[r²SCAN+rVV10] AgMg(110)/bixbyite-structured In2O3(110) interface: interfacial distance = 2.03 Å
[r²SCAN+rVV10] Ag(111)/anatase-structured TiO2(001) interface: interfacial distance = 2.34 Å
[r²SCAN+rVV10] Ir(001)/α-silicon nitride-structured Si3N4(10−10) interface: interfacial distance = 1.74 Å
[r²SCAN+rVV10] Ni(111)/LaInO3(001) interface: interfacial distance = 1.63 Å
[r²SCAN+rVV10] Mg(0001) on LaScO3(100) (orthorhombic perovskite structure): interfacial distance = 1.65 Å
[r²SCAN+rVV10] K(110)/baddeleyite-structured ZrO2(001) interface: interfacial distance = 2.02 Å
[r²SCAN+rVV10] Zn(0001)/Ca-ended CaZrO3(010) interface: interfacial distance = 2.54 Å
[r²SCAN+rVV10] Rh(111)/HfSiO4(101) interface: interfacial distance = 2.24 Å
[r²SCAN+rVV10] Re(0001)/LaInO3(100) interface: interfacial distance = 1.25 Å
[r²SCAN+rVV10] RuAl(110)/C-ended Ti3AlC(111) interface: interfacial distance = 1.31 Å
[r²SCAN+rVV10] Rh(001)/LaScO3(100) interface: interfacial distance = 1.59 Å
[r²SCAN+rVV10] Rh(001)/LaPO4(010) interface: interfacial distance = 1.96 Å